Computed values

formula & space group & case & functional & remark & result \\
\hline
Cu2BeSnTe4 & I-4 & - & the study of doping limits (r²SCAN+rVV10, against HSE06's band edges) & - & n-type doping limit below the conduction-band bottom 0.33 eV; p-type doping limit above the valence-band top -0.19 eV; lower doping limit -0.19 eV \\
rock-salt SrTe & Fm-3m & - & r²SCAN & - & formation energy -2.0 eV/atom \\
YPd2Sn & Fm-3m & (100) surface & GGA-PBEsol & - & surface energy 1.4 J/m2 \\
Pd2In2Ga & P-3m1 & (01-11) surface & r²SCAN & on (01−11), S next to In, H to Pd & barrier to splitting adsorbed H2S in r2SCAN 0.31 eV; transition-state energy for splitting H2S in r2SCAN -0.035 eV \\
tetragonal Nb2MoO6 & P4_2/mnm, no. 136 & - & r²SCAN+rVV10 & - & largest atomic moment 1.03 μB; magnetisation 0.00 T; lead of parallel spins over the best other order -71 meV per magnetic atom \\
tetragonal MnPd5Si & P4/mmm, no. 123 & - & r²SCAN & the magnetic order is undecided & net magnetic moment 0.6 μB/atom \\
orthorhombic LiNdSn2O6 & Pmc2_1, no. 26 & - & r²SCAN & - & volume 12 Å³/atom \\
monoclinic Tm13In2 & C2/m, no. 12 & (100) surface plane & r²SCAN & - & surface energy 1.2 J/m2 \\